Calculations on tin(IV) sulfide (Pc) (temperature: 300, carriers: holes, doping: 19) with r²SCAN's bands with HSE06+D3's correction to the gap (without spin-orbit coupling) yield a calculated Eg of the input bands of 1.46 eV. With r²SCAN's bands with HSE06's correction to the gap (without spin-orbit coupling), we obtain for SrH2 (Fm-3m) (temperature: 300, carriers: holes, doping: 19) a calculated Eg of the input bands of 1.77 eV. Calculations on rubidium magnesium hydride (Pm-3m) (temperature: 300, carriers: holes, doping: 19) with r²SCAN's bands with HSE06's correction to the gap (without spin-orbit coupling) yield a calculated Eg of the input bands of 3.24 eV. With r²SCAN's bands with HSE06's correction to the gap (without spin-orbit coupling), we obtain for SrZn4O5 (Amm2) (temperature: 300, carriers: electrons, doping: 19) a calculated Eg of the input bands of 3.04 eV.